DFT results

Q: What does PBEsol ΔSCF on r2SCAN geometries give for Cd_{Ge} in Ge (at the measured lattice, charge -2, atom: Ge with 3 Ge at 2.42 to 2.43 Å and 1 Cd at 2.51 Å, 2.5 Å from the defect) (remark: such values missed their lab check; one k-point can split like atoms by about 0.3 eV)?
A: The ΔBE(Ge 2p) vs. defect-free bulk is -0.92 eV.